Computed values

In3Cu5Ni4 (space group #156) / PBEsol / density of electronic states g(E) within roughly 0.4 eV on either side of the Fermi level 0.508 states/eV per atom
Sn3Ge12C (space group #156) / BLYP / density of electronic states g(E) within roughly 0.4 eV on either side of the Fermi level 0.159 states/eV per atom
NbTiC (space group #164), P-3m1 ordering, 25% unlike pairs / SOGGA11 / density of electronic states g(E) within roughly 0.4 eV on either side of the Fermi level 0.815 states/eV per atom / ΔE relative to the P-3m1 ordered structure (12% unlike pairs) 26.01 meV atom⁻¹
B6PN3Sb2 (space group #156) / r2SCAN / density of electronic states g(E) within roughly 0.4 eV on either side of the Fermi level 0.188 states/eV per atom
Ag2Pt9Cr (space group #123), ferromagnetic / HSE03 / density of electronic states g(E) within roughly 0.4 eV on either side of the Fermi level 0.682 states/eV per atom / degree of spin polarisation around E_F 8.30 % / max. atomic spin moment m_s 3.211 μB
Pd4Pt3Ge4 (space group #156) / PBEsol / density of electronic states g(E) within roughly 0.4 eV on either side of the Fermi level 0.317 states/eV per atom
ZrMoSe2Te2 (space group P-3m1) / r²SCAN+rVV10 / density of electronic states g(E) within roughly 0.4 eV on either side of the Fermi level 0.510 states/eV per atom
Co4Nb3TaP4 (space group #6), +6.75% [100]/[001] shear strain / r2SCAN (remark: doubtful: the average over energy may be far from the value at the Fermi level itself, and can even change the other way) / density of electronic states g(E) within roughly 0.4 eV on either side of the Fermi level 0.665 states/eV per atom
bilayer strontium ruthenate (Sr3Ru2O7) (space group #139) / PBEsol / density of electronic states g(E) within roughly 0.4 eV on either side of the Fermi level 0.473 states/eV per atom / degree of spin polarisation around E_F -14.11 % / max. atomic spin moment m_s 0.994 μB
BaSb4O6 (space group #123), with the lattice vectors of BaV4O6 / PBEsol / density of electronic states g(E) within roughly 0.4 eV on either side of the Fermi level 0.184 states/eV per atom / G_H 111.4 GPa / VRH Young's modulus 310.1 GPa / elastic modulus C11 770.9 GPa / elastic modulus C12 357.3 GPa / elastic modulus C13 355.6 GPa
FeRuNaP2 (space group #22), atomic ordering with I-4m2 symmetry / v2-sregTM / density of electronic states g(E) within roughly 0.4 eV on either side of the Fermi level 0.551 states/eV per atom
NbSn2PtS8 (space group P2/m) / SCAN+rVV10 / density of electronic states g(E) within roughly 0.4 eV on either side of the Fermi level 0.243 states/eV per atom
NbTi3Se3Te5 (space group #156) / r²SCAN+rVV10 / density of electronic states g(E) within roughly 0.4 eV on either side of the Fermi level 0.474 states/eV per atom
PbSnIn2Cu8Sb4 (space group #65), with the lattice vectors of Au8In2SnPbSb4 / HSE06 / density of electronic states g(E) within roughly 0.4 eV on either side of the Fermi level 0.455 states/eV per atom
Sn2Cu2Te3 (space group #14) / PBEsol (remark: doubtful: the average over energy may be far from the value at the Fermi level itself, and can even change the other way) / density of electronic states g(E) within roughly 0.4 eV on either side of the Fermi level 0.285 states/eV per atom
Ni4PdIrGe4Si2 (space group #107), +2.4% biaxial strain in (100), no Poisson relaxation / HSE06 / density of electronic states g(E) within roughly 0.4 eV on either side of the Fermi level 0.345 states/eV per atom / energy difference ΔE with respect to the unstrained lattice 17.05 meV atom⁻¹ / average in-plane stress (tensile positive) 7.728 GPa